Calculated properties

According to r²SCAN, AgRuSbO6 [#15] has a d ln M/d ln V of 0.20 and an incompressibility K of 82.5 GPa. According to r²SCAN, Cu2CoGa [#123] has a d ln M/d ln V of 0.64 and an incompressibility K of 157 GPa. At the r²SCAN level, SmCrB4 [Pbam] (remark: 4f moments left out) shows a d ln M/d ln V of 1.92 and an incompressibility K of 196 GPa. At the r²SCAN level, Ba2Pt2In [#71] shows a d ln M/d ln V of -2.09 and an incompressibility K of 56.4 GPa. At the r²SCAN level, ScZrFeCo [#216] shows a d ln M/d ln V of 2.48 and an incompressibility K of 113 GPa. According to r²SCAN, CrPt12Cu3 [#123] has a d ln M/d ln V of 0.89 and an incompressibility K of 243 GPa. At the r²SCAN level, Zr2MnIn [#51] shows a d ln M/d ln V of 0.78 and an incompressibility K of 93.8 GPa. At the r2SCAN+U level, SrLa2Mn3O9 [P-3m1] shows a d ln M/d ln V of 0.36 and an incompressibility K of 185 GPa. According to r²SCAN, Mn3Au5 [#123] has a d ln M/d ln V of 0.32 and an incompressibility K of 127 GPa. According to r²SCAN, Hf5Mn4Fe [P4/mmm] has a d ln M/d ln V of 1.77 and an incompressibility K of 93.1 GPa. At the r²SCAN level, CoNi2 [C2/m] shows a d ln M/d ln V of 0.55 and an incompressibility K of 222 GPa. According to r²SCAN, rhombohedral samarium iron nitride (remark: 4f moments left out) has a d ln M/d ln V of 0.63 and an incompressibility K of 152 GPa. At the r²SCAN level, NiMnTe [#216] shows a d ln M/d ln V of 0.03 and an incompressibility K of 104 GPa. According to r²SCAN, Sc6BTe5 [#12] has a d ln M/d ln V of 2.77 and an incompressibility K of 59.8 GPa. At the r2SCAN+rVV10 level, TiTa4S10 [#160] shows a d ln M/d ln V of 1.24 and an incompressibility K of 36.9 GPa. At the r²SCAN level, FeGaAl [#47] shows a d ln M/d ln V of 1.57 and an incompressibility K of 108 GPa.